DFT results

LDA predicts that zirconium titanate [P-4m2] (remark: doubtful: it includes the strain energy of another functional's geometry) has an energy of formation of -3.50 eV/atom. Experimentally, ZrTiO4 (Pbcn) has a formation enthalpy of -2024.1 kJ/mol, or -3.4964 eV/atom (298 K). GGA-PBEsol predicts that a two-dimensional structure of bismuth(III) chloride has a mean in-plane Young's modulus of the sheet of 6.71 N/m. GGA-PBE gives Ni6V2Nb5 [R-3m] an energy of formation of -0.18 eV/atom. r²SCAN gives WTeO6 [P4/mmm] (at 10 GPa) a volume of 12.9 Å³/atom.